## amorphous In-Zn oxide (In:Zn = 1:2), In atom (bonded to 6 O; 3.71 Å from the defect) at interstitial H (charge -1; as H on metal; nearest metals Zn at 1.6 Å, Zn at 1.7 Å, In at 2.8 Å, Zn at 2.8 Å and Zn at 3.3 Å)
LAK on r²SCAN geometries results
remark: such values missed their lab check, which had only other elements; a learned potential made the glass; usually not the lowest form at this charge
C_Q(¹¹⁵In): 198 MHz

## the reaction SiH2Cl2* → SiH2Cl* + Cl* on Si-terminated PtSi(011) (axes b < a < c) precovered with 4.4 PF3 per nm², 1.58 nm² cell
r²SCAN+rVV10//rev-vdW-DF2 results
remark: the same calculation in rev-vdW-DF2 missed its lab check on clean surfaces' barriers; the layer has a lower arrangement that the search missed; the surface itself rearranges; the layer rearranges into a higher form than its reference, and a lower one may exist; the search may have missed a lower arrangement of the layer
barrier height from the adsorbed reactant to the transition state: 0.74 eV
E_a,app (from the gas-phase reactant): 0.46 eV
ΔΔE_TS (covered − clean, each vs. gas phase): 0.44 eV

## monoclinic HfO2 (space group P21/c), Nb–vacancy complex (Nb(Hf)–V(O)), charge -3, spin 1, on the O site with 3 Hf at a mean 2.08 Å, about C1 symmetry, nucleus: Hf with 7 O at 2.04 to 2.26 Å, 3.85 Å from the atom with the most spin
r²SCAN on HSE06 geometries results
remark: the ground state is unsure
integrated spin magnetization in the atom's Voronoi volume: 0.003 electrons

## diffusion of subsurface O toward the Ru(0001) surface, adsorbed oxygen at 10.5 atoms per nm² (6 per cell), only the most loosely bound atom below the surface, moving from its most favorable site between 2.15 and 4.3 Å deep to the most favorable one at most 2.15 Å deep
RPBE + harmonic transition-state theory on rescaled rev-vdW-DF2 geometries and vibrations results
remark: not checked against measurements
log₁₀ rate constant (s⁻¹) at 200 °C: 0.2
log₁₀ rate constant (s⁻¹) at 300 °C: 2.5
log₁₀ rate constant (s⁻¹) at 400 °C: 4.1

## Ru-Ti compound RuTi (space group Pm-3m), Sn solute, rich limits from the elemental reference phases or the onset of spontaneous vacancy formation, neglecting secondary compound phases
r2SCAN results
remark: this method missed its lab check; this route is in doubt
Q (V_Ru mechanism, equilibrium, Ru-rich, from the most stable site): 9.93 eV
Ru-rich equilibrium activation enthalpy of diffusion via V_Ti, with its most stable site as the zero of energy: 4.73 eV
Ti-rich equilibrium activation enthalpy of diffusion via V_Ru, with its most stable site as the zero of energy: 5.31 eV
Q (V_Ti mechanism, equilibrium, Ti-rich, from the most stable site): 6.90 eV

## amorphous oxide of Ga and Zn in the atomic ratio 5:1, O atom (bonded to 2 Ga and 1 Zn; 3.89 Å from the defect) at interstitial H (charge -1; as H on metal; nearest metals Ga at 1.6 Å, Ga at 2.1 Å, Ga at 2.5 Å, Ga at 3.0 Å and Ga at 3.7 Å)
r2SCAN results
remark: not checked against measurements; a learned potential made the glass; usually not the lowest form at this charge; includes a lasting rearrangement of the glass; without the cell's charged background, about 0.2 eV higher per unit of positive charge; with the core hole its sign may differ
O 1s XPS binding energy shift (initial-state approximation) referenced to the mean of all O sites in the defect-free film: -0.43 eV
ΔE_B(O 1s, initial state) with respect to the same site in the defect-free cell: -0.42 eV

## reaction Rh(cyclo[CCH2CH2CHCHCH2CH2CH])(EtCp)* → Rh(EtCp)* + cyclo[CCH2CH2CHCHCH2CH2CH]* on Rh(100)
harmonic transition-state theory on RPBE//rev-vdW-DF2 results
remark: a much lower path may exist; DFT didn't follow the whole path; the saddle is mainly another motion than the bond's breaking
log10 of the reverse rate constant in s⁻¹ at 300 °C, per site at unit coverages: -8.7

## clean α-Al2O3(0001) slab, F atom (bonded to Si) of intact adsorbed SiF2, adsorbate coverage of 0.73 per nm²
r²SCAN on r²SCAN+rVV10 geometries results
remark: partly dissociated, with a bond stretched by over 18%; at best metastable, as a reacted form is lower
Bader effective charge of fluorine in the ground state: -0.86 e
Q_Bader of F (final state, incl. core-hole charge): -0.05 e
adsorbate Bader electron gain in the core-hole state (overstates charge transfer): 0.19

## the gas-phase abstraction Cu(P(CH3)3)Cp + CH3 → Cu(P(CH2)(CH3)2)Cp + CH4
r²SCAN-D4//ωB97X-D3(BJ) results
remark: the same calculation in ωB97M-V missed its lab check on activation energies
Δ‡H at 298 K (doublet PES, referenced to separated reactants): 35.3 kJ/mol

## reaction Mo((CH3)3CN)2Cl2* → Mo((CH3)3CN)Cl2* + (CH3)3CN* on Mo(110) precovered with 9.1 CO per nm², cell cross-section 1.75 nm^2
RPBE//rev-vdW-DF2 results
remark: the surface itself rearranges; the layer rearranges into a higher form than its reference, and a lower one may exist; it may split as it lands; a ligand has nearly left the adsorbed molecule; the barrier may be far too high, as the path may not begin at the reactant's lowest pose; only an estimate, as no saddle converged; the reactant is unbound in this method, so this means little
barrier height from the adsorbed reactant to the transition state: 0.38 eV

## SiF4 adsorbed on Si/Ti-terminated C54-TiSi2(131) (axes a < b < c)
detailed balance with unit sticking on r²SCAN+rVV10//rev-vdW-DF2 results
remark: the same calculation in rev-vdW-DF2 missed its lab check on binding energies
log10(k_des/s⁻¹) at 200 °C: 9.0
log10(k_des/s⁻¹) at 300 °C: 10.0
log10(k_des/s⁻¹) at 400 °C: 10.6

## HBr-adsorbed GaAs(110) (surface density 2.2 HBr nm⁻², no preadsorbed species), removal of one surface atom as AsBr3(g), 1.35 nm^2 surface supercell
HSE06//r²SCAN+rVV10 results
remark: not checked against measurements; an upper bound
E_rem, lowest value among the sites found, any ligands sourced from the surface: 5.51 eV

## bare hex-La2O3(0001), etch step *OH + *OH → *O + H2O(g) (H2O forming from OH and a neighbouring OH; once the site has reacted with 2 HF), supercell cross-section 1.20 nm²
HSE06-D3(BJ)//r²SCAN+rVV10 results
remark: not checked against measurements; a higher saddle may lie on the way; other bonds change too; the initial surface may have a lower form; the saddle covers only a later part of the step; the saddle covers only part of the step
activation energy of the reverse reaction starting from the adsorbed products: 0.26 eV

## freestanding Hf0.5Zr0.5O2 membrane with (010) faces and 6 cation layers, derived from the polar oIII polymorph (Pca2_1), 2 H2O adsorbed for every 27 Å² of each face, alternately stacked Hf and Zr planes, polar direction parallel to c
one-shot HSE06 on r²SCAN+rVV10 orbitals and geometries results
remark: the same calculation in r2SCAN+rVV10 missed its lab check
surface energy σ (mean of both faces, relative to the crystal and free H2O at 0 K): -0.1 J/m2

## monoclinic ZrO2, N interstitial (N(i)), M_tot = 1 μ_B at q = +2, M_tot = 0 μ_B at q = +1
DD-r²SCAN results
remark: such values missed their lab check
emission FWHM at 0 K for electron capture in charge state +2: 0.47 eV

## a-SiO2 with 4.1 surface OH sites per nm², band of the Si-O stretch of OH bonded to Si (one mode per cell) at the reacting site after the step O-H* + (O)2Hf(NEtMe)2* → (O)3Hf(NEtMe)* + HNEtMe (earlier: Hf(NEtMe)4 binds at O-H and loses NEtMe as HNEtMe, then the grafted group loses NEtMe as HNEtMe to another O-H), supercell cross-section 1.5 nm²
PBEsol results
remark: not checked against measurements; one small patch, and a learned potential made the glass; the product may have lower forms; rough, from few k-points
IR intensity per cell summed over both in-plane directions: 89 km/mol

## P21/c monoclinic HfO2 with 6.25% Al and 6.25% Gd cation-site substitution and 3.12% compensating O-site vacancies, fully relaxed, single Hf28Al2Gd2O62 SQS
HSE06 on r²SCAN+rVV10 geometries results
remark: not checked against measurements; 4f levels left out
theoretical band-gap energy (counting any defect levels): 5.4 eV

## an O vacancy with added H near the interface of SiO2 on the polar faces of GaN, 5.8 Å into the amorphous SiO2 from interface 1, the Ga face, (0001), of GaN against SiO2
r2SCAN results
remark: one site in one model; the passivant doesn't stay bonded at the defect; the defect moves or rebonds away from this site; not checked against measurements
passivation reaction energy E_r (products minus reactants) using H2 molecules as the reference, with the Fermi level halfway between the GaN band edges: -0.87 eV

## reaction SiH4* → SiH3* + H* on Si-terminated NbSi2(10-12) precovered with 7.8 CH3O per nm², cell cross-section 1.53 nm^2
r²SCAN+rVV10//rev-vdW-DF2 results
remark: the same calculation in rev-vdW-DF2 missed its lab check on clean surfaces' barriers; the surface itself rearranges; the layer rearranges into a higher form than its reference, and a lower one may exist; no saddle was found on the path; it binds differently on the clean surface
coverage-induced shift of the proposed path's energy maximum (vs. clean surface, gas-phase reference): 1.23 eV

## gas-phase proton-transfer reaction Si(OCH3)4 + HCOOH → Si(OCH3)3(OCHO) + CH3OH
ωB97X-D3(BJ) results
length of the reacting Si–O bond in the first reactant: 1.63 Å
MBO(Si–O) for the reacting bond in the first reactant: 1.21
q(Si) (Hirshfeld, reactant 1): 0.55 e
H–O interatomic distance for the bond undergoing reaction in the second reactant: 0.97 Å
MBO of the reacting H–O bond in reactant 2: 0.95

## amorphous InGaZnO_x (In/Ga/Zn molar ratio 5/1/3), In atom (bonded to 6 O; 3.69 Å from the defect) at an O vacancy (charge +2; the missing O was bonded to 3 In and 1 Zn; nearest metals Zn at 2.2 Å, In at 2.4 Å, In at 2.5 Å, In at 2.6 Å and In at 3.0 Å)
r2SCAN results
remark: not checked against measurements; a learned potential made the glass; without the cell's charged background, about 0.2 eV higher per unit of positive charge; with the core hole its sign may differ
In 1s XPS binding energy shift (initial-state approximation) referenced to the mean of all In sites in the defect-free film: -0.31 eV
ΔE_B(In 1s, initial state) with respect to the same site in the defect-free cell: 0.16 eV

## SiO2 on Si0.75Ge0.25(110) pseudomorphic to Si, Si dangling bond (backed by two O and one Si) with B in place of the Si (charge 0; 1.1 Å into the amorphous SiO2 from the interface; nearest its centre are B at 0.0 Å, O at 1.4 Å and O at 1.4 Å) in a stack
PBEsol on HSE06 geometries results
remark: atoms' shifts narrowly missed their lab check; one small model of the interface
defect-induced O 1s core-level binding energy shift (initial-state approximation, single atom at 1.4 Å from the defect centre, lower-valued of 2 groups there): 0.32 eV
defect-induced initial-state O 1s binding-energy shift for one atom 1.4 Å from the defect center (higher-valued of 2 site types at that distance): 0.41 eV
defect-induced Si 2p BE shift in the initial-state approximation (one atom, 2.1 Å from the defect center): 0.02 eV
defect-induced initial-state Si 2p binding-energy shift averaged over 2 atoms 2.8 Å from the defect center: 0.17 eV
defect-induced O 1s BE shift in the initial-state approximation (one atom, 3.2 Å from the defect center): 0.00 eV
defect-induced O 1s BE shift in the initial-state approximation (one atom, 3.3 Å from the defect center): 0.05 eV

## amorphous oxide of Ga and Zn in the atomic ratio 1:1, O atom (bonded to 2 Ga and 1 Zn; to 2 Ga and 2 Zn without the defect; 3.47 Å from the defect) at interstitial H (charge +1; as a hydroxyl; nearest metals Ga at 2.4 Å, Zn at 2.6 Å, Zn at 2.9 Å, Ga at 3.2 Å and Zn at 3.2 Å)
HSE06 on r²SCAN geometries results
remark: such values missed their lab check; a learned potential made the glass; includes a lasting rearrangement of the glass
C_Q(¹⁷O): 5.02 MHz

## BAs (F-43m) with 3.12% of the As atoms replaced by Se (1.1×10²¹ cm⁻³), periodically doped with neutral impurities, r2SCAN cell parameters from before doping, excluding SOC
LAK on r²SCAN geometries results
remark: not checked against measurements
E_F relative to the CB edge: 0.272 eV